Computed values

RbSO4F (space group P-1), Cl on the O site (site 4 of 4), 1 in every 16 substituted | DFT-r2SCAN | M_tot per cell: 1 Bohr magnetons | maximum site-projected spin moment: 0.510 Bohr magnetons